Rb7Na4Ce4SnF24 (space group P1) by r²SCAN+U (remark: the magnetic order is undecided) => net spin moment 0.07 μB per atom
BiTeCl (space group P63mc, No. 186) by HSE06+D3 => net spin moment 0.00 μB per atom